Calculated properties

bare NiSi(010), in the setting Pnma, whose b is the shortest axis, Si atom (bonded to H and 3 C) of intact adsorbed SiHMe3, coverage 0.89 per nm² by PBEsol ΔSCF on r2SCAN+rVV10 geometries (remark: not checked against measurements; the thin slab distorts; the surface is metastable, as it has a lower form) => core-level Si 2p3/2 binding-energy shift (relative to Si bonded to H and 3 C in gaseous SiHMe3, after adding the adsorbate-free surface's work function) -0.86 eV
wurtzite ZnO with 4.17% Li and 4.17% Y on the cation sublattice, cell and ions relaxed to zero stress, single Zn44Li2Y2O48 SQS cell by GGA-PBEsol (remark: not checked against measurements) => longitudinal sound speed along c at open circuit 6.08 km/s
insertion reaction SiBr4 + SiCl2 → SiBr3SiBrCl2 in the gas phase by PW6B95-D3(BJ)//ωB97X-D3(BJ) (remark: the same calculation in ωB97M-V missed its lab check on activation energies) => activation enthalpy at 298 K (from separated reactants, singlet path) 28.1 kJ/mol
substrate-free ZrO2 film 7 cation layers thick, cut parallel to the (100) plane of the antipolar Pbca crystal, Miller indices referred to a 10.1 × 5.3 × 5.1 Å cell, clean surface by r2SCAN+rVV10 (remark: not checked against measurements) => surface stress along the cell's 5.08 Å edge (positive if tensile) 0.69 N/m, surface stress perpendicular to the cell's 5.08 Å edge (positive if tensile) 3.72 N/m, magnitude of the shear surface stress along the cell's 5.08 Å edge 3.23 N/m
3C-SiC (#216), I_C, 1×10²⁰ cm⁻³ of defects in the +3 charge state, neglecting phonon-carrier scattering by PBEsol (partly with r2SCAN force constants) + T-matrix and Boltzmann transport (remark: the same calculation in r2SCAN missed its lab check on dopants that give free carriers; the defect's scattering is probably a little low; may not be converged in the phonon mesh; from a small supercell, whose images affect the defect strongly) => lattice thermal conductivity at 300 K (with only the defect's force-constant change) 269 W/(m K)
orthorhombic CaSi (#63), Cl_i by r2SCAN + defect scattering theory (remark: not checked against measurements) => residual resistivity in the dilute limit (averaged over directions) 20.3 μΩ cm per at.%, residual resistivity in the dilute limit (along a) 13.4 μΩ cm per at.%, residual resistivity in the dilute limit (along b) 37.6 μΩ cm per at.%, residual resistivity in the dilute limit (along c) 10.1 μΩ cm per at.%
Zr2InC MAX phase, cell and coordinates from the r²SCAN meta-GGA by r2SCAN + spin-orbit coupling + Boltzmann transport with a constant relaxation time (remark: the same calculation in r2SCAN missed its lab check on Hall coefficients for a constant mean free path; the mean Hall coefficient's sign depends on the scattering that is assumed; so anisotropic that a polycrystal's value can lie far from the mean) => ordinary weak-field Hall coefficient at 295 K (negative if electron-like) (field along a) -3.23 ×10⁻¹⁰ m³/C, ordinary weak-field Hall coefficient at 295 K (negative if electron-like) (field along c) 2.43 ×10⁻¹⁰ m³/C, ordinary weak-field Hall coefficient at 295 K (negative if electron-like) (averaged over directions) -1.34 ×10⁻¹⁰ m³/C
formation of SiOC(CH3)(CHC(CH3)(O))* and Cl* from SiClOC(CH3)(CHC(CH3)(O))* on the PtSi(011) surface terminated by Si atoms (axes chosen so that b < a < c) by rev-vdW-DF2 (remark: not checked against measurements) => reaction energy (each species adsorbed separately) 0.00 eV